HSE predicts that monoclinic Cd3ZnS2Se2 (Cm) has a mass per unit volume of 5.046 g/cm3, a ⟨dNN⟩ of 2.494 Å, an a of 15.35 Å, a unit cell dimension b of 4.180 Å, a c-axis length of 7.231 Å and a conventional unit-cell parameter β of 117.6 °.
LDA (VWN) gives A15 Nb3Sb a density of electronic states g(E) within roughly 0.2 eV on either side of the Fermi level of 0.595 states/eV per atom.
GGA-PBEsol gives rhombohedral Zn2RbBO3Br2 (R32) (remark: doubtful: two programs disagree under PBEsol) a refractive index difference ne − no of 0.037.
revM11 gives cubic ZnPtNbLi (F-43m) a computed band-gap energy of 5.26 eV.